Computed values

When Al1 Ca1 F7 Mn1 (No. 10) is calculated with r2SCAN+U, the K_0 is 67 GPa. When Ca2 Cu1 N2 (No. 139) is calculated with DFT (r2SCAN) (remark: the magnetic order is undecided), the magnetic moment is 0.19 Bohr magnetons per atom. We ran r2SCAN+rVV10 on Mg1 S4 Sb2 (No. 62) and found that its density ρ is 4.14 g cm⁻³ and its E_coh is 3.53 eV/atom. We ran DFT (r2SCAN) on trigonal BaSi2 and found that its elastic shear modulus is 42 GPa and its elastic modulus (E) is 100 GPa. When Pd1 Rb4 (No. 164) is calculated with r2SCAN+rVV10, the K_0 is 5 GPa. We ran DFT (r2SCAN) on Al2 La1 N3 (No. 36) and found that its total (electronic + ionic) dielectric constant is 20.9. When the (10-10) surface of O1 Sn1 (No. 148) is calculated with DFT (r2SCAN), the γ_surf is 0.36 J m-2. We ran r2SCAN+rVV10 on K2Ag2Au (Immm) and found that its hyperbolic window width ΔE is 1.49 eV, its CIELAB chroma C*_ab is 2, its L* value is 76, its CIE a* is -1, its color coordinate b* is -2 and its lowest principal plasma energy is 2.92 eV.